First-principles data

At the r2SCAN+rVV10 level, O substituting for N in Ti₄InBiN₂ in P6̄m2, hexagonal (1/8 substitution) shows a substitution energy E_sub of -1.0 eV.
According to rVV10, As substituting for Te (site 2 of 2) in Pt₂S₂SeTe in P3m1, trigonal (1/6 substitution) has a substitution energy E_sub of -0.2 eV.
At the PBEsol level, Sn substituting for Al (next to 6 Al, 1 Pt and 7 Rh) in Rh₅PtAl₆ in C2/m, monoclinic (1/18 substitution) shows a substitution energy E_sub of 1.9 eV.
According to PET-MAD-S 1.6 (machine-learned potential), V substituting for Si in Hf5Si3 in P63/mcm (1 in 12) has a substitution energy E_sub of 3.0 eV.
At the HSE06 level, Ga substituting for Zn in Cu2ZnO4 in I41/amd (1 in 4) (remark: not the ground state; doubtful: it includes the strain energy of another functional's geometry) shows a substitution energy E_sub of -1.4 eV.
According to PET-OMat-S (machine-learned potential), Ni substituting for Co in RuCo₂CuAl₄ in C2/m, monoclinic (1/8 substitution) has a substitution energy E_sub of 0.0 eV.
According to LDA, Ge substituting for Ti in tetragonal SrTiO3 in I4/mcm (1 in 8) (remark: doubtful: it includes the strain energy of another functional's geometry) has a substitution energy E_sub of 4.3 eV.
At the r²SCAN level, Pt substituting for Au (next to 5 Au, 4 Ca and 1 Sc) in CaScAu₄ in P4/mmm, tetragonal (1/16 substitution) shows a substitution energy E_sub of 0.1 eV.
At the PBEsol level, Y substituting for Ba in BaSi₂ (barium disilicide) in P4₃32, cubic (1/8 substitution) shows a substitution energy E_sub of 0.4 eV.
At the SG4 level, Sn substituting for Sc (site 2 of 3) in ordered Sc₀.₇₅In₀.₂₅N in Pmmn, orthorhombic (1/12 substitution) shows a substitution energy E_sub of 4.5 eV.
At the r2SCAN+rVV10 level, In substituting for Al in AgCuAl₂S₄ in I4̄2m, tetragonal (1/8 substitution) shows a substitution energy E_sub of 1.3 eV.
According to MACE-MPA-0 (machine-learned potential), Sn substituting for Sb (site 2 of 2) in BaAgSb in P6̄m2, hexagonal (1/12 substitution) has a substitution energy E_sub of 0.9 eV.
According to r²SCAN, Cu substituting for Zn in a sheet of SnZnS₂ (1/8 substitution) has a substitution energy E_sub of 1.5 eV.
According to r²SCAN, Cl substituting for Se (next to 3 Cu and 3 Hf) in Cu₂HfSe₃ in P1̄, triclinic (1/12 substitution) has a substitution energy E_sub of 0.9 eV.
At the LDA level, Si substituting for As (site 2 of 2) in ordered AlAs₀.₈Sb₀.₂ in Cm, monoclinic (1/12 substitution) (remark: doubtful: it includes the strain energy of another functional's geometry) shows a substitution energy E_sub of 2.0 eV.
At the optB88-vdW level, Mg substituting for Sn in D019 Ti₃Sn in P6₃/mmc, hexagonal (1/6 substitution) shows a substitution energy E_sub of 1.6 eV.